DFT results

r2SCAN+rVV10 gives the ligand transfer F* + SiBr(CH3)3 → Br* + SiF(CH3)3, which hands Br to a top Zn atom (originally bonded to 4 F and 1 O) on fluorinated w-ZnO(101̄0) (11.9 F/nm²) (in-plane supercell area: 1.34 nm2) (remark: the surface is metastable, as it has a lower form) a Bader charge of the reacting Zn atom at the transition state of 1.40 e, a Bader charge of the reacting F atom at the transition state of -0.84 e, a Bader charge of the reacting Si atom at the transition state of 2.88 e and a Bader charge of the reacting Br atom at the transition state of -0.57 e.